| crystal | functional | nearest-neighbour Al_ads–Zr_surf distance [Å] | shortest adsorbate-surface Al-Al bond length [Å] | nearest-neighbour Cl_ads–Al_surf distance [Å] | longest intra-adsorbate Al-Cl bond length [Å] |
|---|---|---|---|---|---|
| AlCl4 at Al-terminated ZrAl3(110) (D0₂₃ phase) | rev-vdW-DF2 | 2.87 | 2.94 | 2.33 | 2.50 |